First-principles data

## NiIrBi6 (space group No. 12)
r²SCAN+rVV10 results
quadrupole coupling size (Ir): 50.1 MHz
highest NQR line (Ir): 28.8 MHz

## ScAuZn (space group No. 187)
DFT-r2SCAN results
quadrupole coupling size (Au): 485 MHz
highest NQR line (Au): 242 MHz

## SrAu2In6 (space group P4/mmm)
DFT-r2SCAN results
quadrupole coupling size (Au): 269 MHz
highest NQR line (Au): 134 MHz

## Ti3Ni2Au (space group No. 164)
DFT-r2SCAN results
quadrupole coupling size (Au): 42.7 MHz
highest NQR line (Au): 21.4 MHz

## CaMgAu4 (space group No. 191)
DFT-r2SCAN results
quadrupole coupling size (Au): 272 MHz
highest NQR line (Au): 136 MHz

## PdAu2Zn4 (space group Cmmm)
DFT-r2SCAN results
quadrupole coupling size (Au): 147 MHz
highest NQR line (Au): 74.0 MHz

## BaSr2Ga (space group P4/mmm)
DFT-r2SCAN results
quadrupole coupling size (Sr): 3.93 MHz
highest NQR line (Sr): 0.656 MHz
field gradient Vzz (Ga): -3.22 ×10²¹ V/m²
field gradient's asymmetry (Ga): 0.00
quadrupole coupling size (Ga): 13.3 MHz
highest NQR line (Ga): 6.65 MHz

## CuAuZn4 (space group No. 12)
DFT-r2SCAN results
quadrupole coupling size (Au): 40.4 MHz
highest NQR line (Au): 21.6 MHz

## Sr4Fe3IrO12 (space group No. 83)
r²SCAN+U results
quadrupole coupling size (Ir): 60.8 MHz
highest NQR line (Ir): 30.4 MHz

## Sr2Rh3IrGe4 (space group No. 115)
DFT-r2SCAN results
quadrupole coupling size (Ir): 74.4 MHz
highest NQR line (Ir): 37.2 MHz

## Nb3Ru2Au (space group No. 123)
DFT-r2SCAN results
quadrupole coupling size (Au): 142 MHz
highest NQR line (Au): 70.8 MHz

## Cs2HgZn2H6 (space group P-1)
DFT-r2SCAN results
quadrupole coupling size (Hg): 49.3 MHz
highest NQR line (Hg): 26.6 MHz

## ZrIr3B2 (space group No. 191)
DFT-r2SCAN results
quadrupole coupling size (Ir): 216 MHz
highest NQR line (Ir): 112 MHz
field gradient Vzz (B): -0.34 ×10²¹ V/m²
quadrupole coupling size (B): 0.335 MHz
highest NQR line (B): 0.168 MHz

## HfIrAl5 (space group No. 123)
DFT-r2SCAN results
quadrupole coupling size (Ir): 178 MHz
highest NQR line (Ir): 88.8 MHz

## Ca2Ir2B (space group Immm)
DFT-r2SCAN results
quadrupole coupling size (Ir): 607 MHz
highest NQR line (Ir): 347 MHz
field gradient's asymmetry (B): 0.16

## Ti2IrIn (space group No. 123)
DFT-r2SCAN results
quadrupole coupling size (Ir): 92.3 MHz
highest NQR line (Ir): 46.1 MHz

## TiTaRhPt (space group No. 119)
DFT-r2SCAN results
quadrupole coupling size (Ta): 331 MHz
highest NQR line (Ta): 71.0 MHz
field gradient Vzz (Rh): -0.77 ×10²¹ V/m²
field gradient Vzz (Pt): -4.89 ×10²¹ V/m²
field gradient's asymmetry (Pt): 0.00

## HfAuSi (space group No. 62)
DFT-r2SCAN results
quadrupole coupling size (Au): 147 MHz
highest NQR line (Au): 75.4 MHz

## Hf4RuIr3 (space group I4/mmm)
DFT-r2SCAN results
quadrupole coupling size (Ru): 8.25 MHz
highest NQR line (Ru): 2.48 MHz

## Nb2VPd9 (space group No. 123)
DFT-r2SCAN results
quadrupole coupling size (V): 2.00 MHz
highest NQR line (V): 0.429 MHz

## Ca2AuGa3Al4 (space group No. 115)
DFT-r2SCAN results
quadrupole coupling size (Au): 247 MHz
highest NQR line (Au): 123 MHz

## BaOs(PO4)2 (space group C2/m)
DFT-r2SCAN results
quadrupole coupling size (Os): 825 MHz
highest NQR line (Os): 422 MHz

## Mg8RuIr2 (space group No. 71)
DFT-r2SCAN results
quadrupole coupling size (Ir): 330 MHz
highest NQR line (Ir): 169 MHz

## CaRuIrAs2 (space group No. 119)
DFT-r2SCAN results
quadrupole coupling size (Ru): 8.86 MHz
highest NQR line (Ru): 2.66 MHz
field gradient Vzz (Ir): 10.8 ×10²¹ V/m²
field gradient's asymmetry (Ir): 0.00
quadrupole coupling size (Ir): 212 MHz
highest NQR line (Ir): 106 MHz

## Ba2Ca2Zn (space group I4/mmm)
DFT-r2SCAN results
quadrupole coupling size (Ca): 0.202 MHz
highest NQR line (Ca): 0.043 MHz

## LaPdAuSn (space group No. 187)
DFT-r2SCAN results
quadrupole coupling size (Au): 104 MHz
highest NQR line (Au): 51.9 MHz

## Sr2Ir2O7 (space group No. 227)
DFT-r2SCAN results
quadrupole coupling size (Ir): 390 MHz
highest NQR line (Ir): 195 MHz

## K2BaHgBi2 (space group No. 26)
r²SCAN+rVV10 results
quadrupole coupling size (Hg): 88.3 MHz
highest NQR line (Hg): 50.0 MHz

## MgPd2Pt5 (space group No. 139)
DFT-r2SCAN results
quadrupole coupling size (Pd): 1.33 MHz
highest NQR line (Pd): 0.398 MHz

## Sc3Ir2PdAl3 (space group No. 189)
DFT-r2SCAN results
quadrupole coupling size (Ir): 521 MHz
highest NQR line (Ir): 261 MHz

## Mn3Pd2Au (space group No. 123)
DFT-r2SCAN results
quadrupole coupling size (Au): 12.6 MHz
highest NQR line (Au): 6.28 MHz

## V2CoPt8 (space group No. 12)
DFT-r2SCAN results
quadrupole coupling size (Co): 41.1 MHz